| Crystal | Symmetry | System | Functional | Result |
|---|---|---|---|---|
| LaPdAgAl2 | Cmme | - | GGA-PBEsol | DOS near E_F (about ±0.4 eV) 0.673 states/eV per atom |
| Nb14PtSn | Cmmm | - | r²SCAN | DOS near E_F (about ±0.4 eV) 0.956 states/eV per atom |
| YNiAl₄ | P2₁/m, #11 | Vac_Ni⁰, 24-atom host supercell | v2-sregTM | DOS near E_F (about ±0.4 eV) 0.340 states/eV per atom |
| nickel monosilicide | Pmmn, #59 | Ga_Si, 1 in every 16 substituted | HSE | DOS near E_F (about ±0.4 eV) 0.186 states/eV per atom |
| UAsTe | P4/nmm, #129 | Bi_Te, 1 in every 8 substituted | r²SCAN | DOS near E_F (about ±0.4 eV) 0.904 states/eV per atom; electron spin polarization in an energy window around E_F 74.78 %; net μ_spin per cell 18.76 μB; maximum local spin moment 2.413 μB |
| Hf₄InGaN₂ | P6̄m2, #187 | - | HISS | DOS near E_F (about ±0.4 eV) 0.266 states/eV per atom |
| Sc₄Ir₃Ag | R3̄m, #166 | Vac_Sc⁰ (next to 3 Ag, 5 Ir and 6 Sc), 32-atom host supercell | r2SCAN+SOC | DOS near E_F (about ±0.4 eV) 0.463 states/eV per atom |
| V₃P | Pm3̄n, #223 | - | GAM | DOS near E_F (about ±0.4 eV) 0.784 states/eV per atom |
| Sc2Ru3Ni | R-3m | - | GGA-PBEsol | DOS near E_F (about ±0.4 eV) 0.834 states/eV per atom |
| LaPtAlSi₂ | I4mm, #107 | Vac_La⁰, 45-atom host supercell | HSEsol | DOS near E_F (about ±0.4 eV) 0.267 states/eV per atom |
| Sr₅MgZn₂ | Fmmm, #69 | La_Sr (9-fold site), 1 in every 20 substituted | r²SCAN | DOS near E_F (about ±0.4 eV) 1.074 states/eV per atom |
| Sn₃Si₃C₄Ge₂ | Cm, #8 | - | r2SCAN+rVV10 | DOS near E_F (about ±0.4 eV) 0.122 states/eV per atom |
| CaW₂B₆ | Immm, #71 | - | optB88-vdW | DOS near E_F (about ±0.4 eV) 0.282 states/eV per atom |
| Mg2Pt5Cu | I4/mmm | neutral Cu-on-Mg antisite, 32-atom cell | mBEEF | DOS near E_F (about ±0.4 eV) 0.601 states/eV per atom |
| La3YNi8 | Cm | neutral La vacancy (next to 1 La, 12 Ni and 3 Y), 36-atom cell | r²SCAN | DOS near E_F (about ±0.4 eV) 0.678 states/eV per atom |
| ZrNiCuAl | P-6m2 | Hf substituting for Zr (8-fold site), 1 in 8 | optB86b-vdW | DOS near E_F (about ±0.4 eV) 0.588 states/eV per atom |